Within r2SCAN ΔSCF on r2SCAN+rVV10 geometries, a C atom (in C4H10AlO; bonded to 3 H and C; one of 2 alike) of reacted AlMe2(OiPr) (split into C4H10AlO (on O) and CH3 (on Si)) on non-crystalline SiO2 carrying 4.1 OH per nm² of surface (coverage 0.69 per nm²) (remark: its lab check passed, but had no case like this; one small patch, and a learned potential made the glass; the surface is metastable, as it has a lower form; other products may be lower) is found to have a C 1s core ionization energy (relative to the vacuum level of the surface with no adsorbate, calibrated using one experimental peak) of 290.31 eV.